| Compound | Space group | System | Method | Result |
|---|---|---|---|---|
| LaZr2NiN4 | Cmcm | Co on the Ni site, 1-in-4 replacement | HSE06 | total magnetic moment per cell 5.731 Bohr magnetons; largest atomic spin magnetic moment 2.214 Bohr magnetons |
| Mg2Sc6O | Fm-3m | - | AM05+U | density of states within about 0.4 eV of the Fermi energy 1.151 states/eV per atom |